Computed values

At the DFT-r2SCAN level, a lanthanum substitutional on niobium (LaNb) in B-niobia shows a minimum La–O interatomic distance in charge state +2 of 2.29 angstrom, an off-center displacement of La (charge state +2) of 0.47 angstrom, a minimum La–O interatomic distance in charge state +1 of 2.27 angstrom, an off-center displacement of La (charge state +1) of 0.43 angstrom, a minimum La–O interatomic distance in charge state 0 of 2.27 angstrom and an off-center displacement of La (charge state 0) of 0.45 angstrom.